Calculated properties

formula  space group  system  theory  remark  result
orthorhombic NiCoFe(010)  Imm2, No. 44  3.5 Å slab  PET-OMat-S (machine-learned potential)  -  surface energy σ 2.5 J m-2
monoclinic Si3C5  Cm, No. 8  sheet, N = 2 layers  DFT (LDA)  doubtful  VBM depth below vacuum 5.1 eV